Computed values

At the RPBE//r2SCAN+rVV10 level, the ligand transfer F* + Al(CH3)3 → CH3* + AlF(CH3)2, which hands CH3 to a top Sc atom (originally bonded to 5 F) on 5-fold site on the ScF₃(100) surface (1.62 nm² surface cell) (remark: not checked against measurements) shows an adsorption energy before reaction (negative if bound) of -0.40 eV and an overall reaction energy, separated reactants to separated products of 0.90 eV. According to LAK on r2SCAN geometries, an O atom (bonded to 3 Ga; 3.33 Å from the defect) at interstitial H (charge +1; as a hydroxyl; nearest metals Zn at 2.3 Å, Ga at 2.4 Å, Zn at 2.8 Å, Ga at 3.0 Å and Ga at 3.1 Å) in amorphous Ga-Zn oxide (Ga:Zn = 2:1) (remark: such values missed their lab check; a learned potential made the glass) has a C_Q (e²qQ/h) of ¹⁷O of 5.33 MHz. According to HSE06 ΔSCF on r2SCAN+rVV10 geometries, an O atom (in HI2OTi; bonded to H and Ti, and to Ti of the surface; donating an H bond to O) of the adsorbed product of the step O-TiI3* + H2O → O-TiI2(OH)* + HI (earlier: TiI4 binds at O-H and loses I as HI) on OH-terminated anatase TiO₂(001) (4.7 terminal OH nm⁻²) (adsorbed at an areal density of 0.78/nm²) (remark: not checked against measurements; the real surface's full reconstruction is left out; the product may have lower forms) has an oxygen 1s core-electron binding energy shift (ΔCEBE) from O bonded to 2 H in gaseous H₂O of -3.36 eV. At the r²SCAN level, an O atom (bonded to 2 In and 1 Ga; 2.66 Å from the defect) at an O vacancy holding two H (charge +2; as one H on metal and a hydroxyl; the missing O was bonded to 2 In and 2 Zn; nearest metals Zn at 1.9 Å, In at 2.2 Å, In at 2.5 Å, Zn at 2.6 Å and Ga at 3.3 Å) in amorphous InGaZnO_x (In/Ga/Zn molar ratio 1/1/2) (remark: such values missed their lab check; a learned potential made the glass) shows a C_Q (e²qQ/h) of ¹⁷O of 4.96 MHz and an EFG asymmetry parameter η of 0.45. According to PBEsol ΔSCF on r2SCAN+rVV10 geometries, a Ru atom (bonded to 7 C, and to O of the surface) of intact adsorbed Ru(EtCp)2 on pristine (001) facet of m-HfO₂ (adsorbed at an areal density of 0.95/nm²) (remark: its lab check passed, but had no case like this; the surface is metastable, as it has a lower form; partly dissociated, with a bond stretched by over 18%; its calibration, in a metal, may not carry over; a bond of the surface opens; less sure for a transition metal in a compound) has a Ru 3d5/2 BE (vs. E_vac of the adsorbate-free surface, one-point calibration to experiment) of 285.88 eV. At the GGA-PBEsol level, the band of the bend of SiH bonded to three Ru (the lower in wavenumber of 2 such; one mode per cell) at the reacting site after the step SiH3(NiPr2) → SiH3* + NiPr2* on adsorbate-free Ru(0001) (cell area 1.0 nm²) (remark: such values missed their lab check in r2SCAN+rVV10; the product may have lower forms) shows a harmonic frequency ω of 535 cm^-1. At the PBEsol ΔSCF on r2SCAN+rVV10 geometries level, a surface Ti atom (bonded to H and 9 Ti, and to N and C of the adsorbate; 0.1 Å above the adsorbate-free surface's top heavy atom) beside reacted SiMe2(NMe2)2 (split into C4H10NSi (on Ti), 2 × H (on Ti) and C2H6N (on Ti)) on adsorbate-free Ti(0001) (adsorbed at an areal density of 0.84/nm²) (remark: its lab check passed, but had no case like this; other products may be lower) shows a binding energy of the Ti 2p3/2 photoemission line (zero at the Fermi level, calibrated using one measured line) of 453.83 eV and a Ti 2p3/2 binding energy shift relative to the substrate peak of 0.10 eV. At the LAK on r2SCAN geometries level, an O atom (bonded to 1 In and 3 Ga at 1.90 to 2.22 Å) in amorphous InGaZnO_x (In/Ga/Zn molar ratio 3/2/1) (defect-free, melt-quenched sample 4) (remark: such values missed their lab check; a learned potential made the glass) shows a C_Q (e²qQ/h) of ¹⁷O of 3.74 MHz. According to DD-r2SCAN, Ga on As's site next to a vacancy of As in zinc-blende GaAs (F-43m) (in its lowest form at each charge) has a P_min (q = -1, EF at VBM), lowest principal value of the elastic dipole tensor Pij (P > 0 for expansion) of -9.4 eV, a second-largest principal value of the elastic dipole tensor Pij at q = -1 with the Fermi level at the valence band edge (positive sign for expansion) of -0.8 eV and a largest principal elastic dipole component, q = -1, Fermi level referenced to and set at the VBM (positive sign for lattice dilation) of 2.8 eV. According to LAK on r2SCAN geometries, an O atom (bonded to 4 In; 3.44 Å from the defect) at an O vacancy (charge 0; the missing O was bonded to 3 In; nearest metals In at 1.8 Å, In at 2.0 Å, In at 2.6 Å, In at 3.5 Å and In at 3.8 Å) in amorphous In₂O₃ (a-In₂O₃) (remark: such values missed their lab check; a learned potential made the glass; the structure isn't a minimum in HSE06) has a C_Q (e²qQ/h) of ¹⁷O of -2.03 MHz. According to HSE06, an O vacancy with added NH near the interface of amorphous HfO₂ on amorphous In₂O₃ (d_int = 1.3 Å (in a-In₂O₃, from interface #1)) (remark: one site in one model; the passivant doesn't stay bonded at the defect; the defect moves or rebonds away from this site; its depth differs with its charge; this method missed its lab check) has an A_iso(14N) of the atom with the highest spin population, q = +5 of 40.5 MHz. At the r2SCAN+rVV10 level, the reaction Al-N + H2 → Al-H + H-N of one molecule with one Al-N bond in non-crystalline Al₃O₃N (at one 1.92 Å Al–N bond selected for a low transition-state energy, attacked Al coordinated by 1 O and 3 N, leaving N by 4 Al at 101°, 106° and 133° to that bond) (remark: this method missed its lab check on reaction energies; a learned potential made the glass; other bonds change too; the search is unsure in glasses with a metal) shows a free energy change of the reaction at 25 °C with every gaseous species at 1 bar of 1.05 eV, a free energy change of the reaction at 400 °C with every gaseous species at 1 bar of 1.57 eV and a free energy change of the reaction at 900 °C with every gaseous species at 1 bar of 2.26 eV. According to dielectric-dependent range-separated hybrid r2SCAN, Ir on Pt's site in free-standing monolayer 1T-PtSe2 (remark: a charge is only barely stable; such values missed their lab check) has a charge-state transition level (+/0) referenced to the VBM of 0.14 eV, a charge-state transition level (+/0) under the CBM of 2.34 eV and a defect level ε(+1/0) with respect to the vacuum level of -6.30 eV. According to HSE06, Mn on Si's site in zinc-blende SiGe (F-43m) (an ordered alloy, charge +1, spin 1, about Td symmetry, nucleus: Si with 4 Ge at 2.40 Å, 6.79 Å from the atom with the most spin, mean of 12 alike) (remark: may be spin-contaminated; the isotropic part lacks core polarization) has a ²⁹Si principal hyperfine coupling constant (smallest in magnitude) of -0.06 MHz, a ²⁹Si hyperfine parameter A2 (principal values ordered by magnitude) of -0.55 MHz and a largest-magnitude principal component of A(²⁹Si) of -0.72 MHz. According to LAK on r2SCAN geometries, an O atom (bonded to 1 In, 2 Ga and 1 Zn; 3.19 Å from the defect) at interstitial H (charge -1; as H on metal; nearest metals Zn at 1.9 Å, In at 1.9 Å, Zn at 2.2 Å, Zn at 2.5 Å and Zn at 3.2 Å) in amorphous InGaZnO_x (In/Ga/Zn molar ratio 1/1/4) (remark: such values missed their lab check; a learned potential made the glass; usually not the lowest form at this charge; includes a lasting rearrangement of the glass) has a C_Q (e²qQ/h) of ¹⁷O of 2.56 MHz. According to RPBE//rev-vdW-DF2, a CN adlayer on Al-terminated D0₂₃ ZrAl₃(110) (surface cell area 1.47 nm²) (remark: not checked against measurements; the surface itself rearranges; at best metastable in rev-vdW-DF2; lies above a mixture of thinner and denser layers in rev-vdW-DF2) has a coverage-dependent average formation energy per adsorbate, θ = 5.4 nm⁻², relative to CH₄, NH₃ and H₂ in the gas phase of 2.74 eV.